Q: What does N12 give for the Ta2Nb5(110) surface (space group I4/mmm, No. 139) (d_slab = 11.6 Å)?
A: The density of electronic states g(E) within roughly 0.2 eV on either side of the Fermi level is 1.430 states/eV per atom.

Q: What does optB88-vdW give for a 2D slab of Hf2TiTe6 (space group C2/m, No. 12) (number of layers: 2)?
A: The density of electronic states g(E) within roughly 0.2 eV on either side of the Fermi level is 0.317 states/eV per atom.

Task: estimate the HSEsol result for the (0001) surface of Ti2VMo2 (space group R-3m) (4.5 Å film).
Answer: density of electronic states g(E) within roughly 0.2 eV on either side of the Fermi level 0.712 states/eV per atom

Q: What does PBEsol give for TiNi5 (space group Cmmm)?
A: The density of electronic states g(E) within roughly 0.2 eV on either side of the Fermi level is 1.031 states/eV per atom, the arithmetic mean of the Voigt and Reuss shear moduli is 93.04 GPa, the Young's modulus (Voigt–Reuss–Hill average) is 244.3 GPa, the ν (Hill average) is 0.313, the longitudinal sound speed in the polycrystalline material is 6.297 km/s and the v_t (polycrystal) is 3.284 km/s.

Q: What does HSE12s give for Ru2RhAl3 (space group P-3m1, No. 164)?
A: The density of electronic states g(E) within roughly 0.2 eV on either side of the Fermi level is 0.270 states/eV per atom.

Task: estimate the r2SCAN result for the Ba3Zn4Ge2(010) surface (space group C2/m, No. 12) (d_slab = 6.6 Å).
Answer: density of electronic states g(E) within roughly 0.2 eV on either side of the Fermi level 0.581 states/eV per atom

Task: estimate the PBEsol result for the (110) surface of ScAu2Si (space group Cmcm) (11.1 Å film).
Answer: density of electronic states g(E) within roughly 0.2 eV on either side of the Fermi level 0.522 states/eV per atom

Task: estimate the PBEsol+SOC result for a (001) thin film of ScGaAl (thickness: approx. 8 Å, indexing: ordered cell).
Answer: density of electronic states g(E) within roughly 0.2 eV on either side of the Fermi level 0.637 states/eV per atom

Q: What does OFR2 give for the RhGaO4(100) surface (space group I41md, No. 109) (d_slab = 9.5 Å)?
A: The density of electronic states g(E) within roughly 0.2 eV on either side of the Fermi level is 0.856 states/eV per atom.

Task: estimate the r2SCAN+SOC result for the (10-11) surface of Pt2Sn3 (space group R-3c) (11.1 Å film) (remark: doubtful).
Answer: density of electronic states g(E) within roughly 0.2 eV on either side of the Fermi level 0.509 states/eV per atom

Q: What does HSE12s give for the ZrPdSn(100) surface (space group Pnma, No. 62) (d_slab = 13.0 Å)?
A: The density of electronic states g(E) within roughly 0.2 eV on either side of the Fermi level is 0.384 states/eV per atom.

Q: What does HSE06 give for the Zr2Ni4ZnAl(10-10) surface (space group P-3m1, No. 164) (d_slab = 7.0 Å)?
A: The density of electronic states g(E) within roughly 0.2 eV on either side of the Fermi level is 0.385 states/eV per atom.

Q: What does r2SCAN+SOC give for Pt3AuZn2 (space group P4/mmm, No. 123)?
A: The density of electronic states g(E) within roughly 0.2 eV on either side of the Fermi level is 0.321 states/eV per atom.

Q: What does HSE06 give for the Y2RuIn3(10-10) surface (space group P63/mmc, No. 194) (d_slab = 10.0 Å)?
A: The density of electronic states g(E) within roughly 0.2 eV on either side of the Fermi level is 0.564 states/eV per atom.

Task: estimate the r2SCAN+SOC result for the Au3Cu2Ge(110) surface (space group P4/mmm, No. 123) (d_slab = 4.4 Å) (remark: doubtful).
Answer: density of electronic states g(E) within roughly 0.2 eV on either side of the Fermi level 0.315 states/eV per atom

Q: What does HSE06 give for the NiAg2Al4(100) surface (space group I4mm, No. 107) (d_slab = 5.7 Å) (remark: doubtful: the cells may differ in a second way, such as a distortion that only some of them made, so their differences needn't come from the stated change)?
A: The density of electronic states g(E) within roughly 0.2 eV on either side of the Fermi level is 0.307 states/eV per atom.